Calculations on a dangling bond on an N atom bonded to three Ga, near the Al2SiO5–GaN(0001) interface (1.1 Å into the GaN from interface 2, the N face, (000-1), of GaN against Al2SiO5, total charge 0, reaction: N-H + H′2 → N-H′ + HH′) with DFT (r2SCAN) (remark: one path at one site in one model; not checked against measurements) yield an energy of the initial state relative to the neutral passivated site alone and H2 in the gas of 1.17 eV, an energy of the transition state relative to the neutral passivated site alone and H2 in the gas of 2.70 eV and an energy of the final state relative to the neutral passivated site alone and H2 in the gas of 1.17 eV. Calculations on a C dangling bond (backed by three Si) near the interface of nitrided SiO2 on the polar faces of 4H-SiC (0.9 Å into the 4H-SiC from interface 2, the C face, (000-1), of 4H-SiC against nitrided SiO2, total charge 0, reaction: C-H + H′2 → C-H′ + HH′) with HISS (remark: one path at one site in one model; the same calculation in HSE06 missed its lab check) yield an energy of the initial state relative to the neutral passivated site alone and H2 in the gas of 0.94 eV, an energy of the transition state relative to the neutral passivated site alone and H2 in the gas of 3.69 eV and an energy of the final state relative to the neutral passivated site alone and H2 in the gas of 0.94 eV.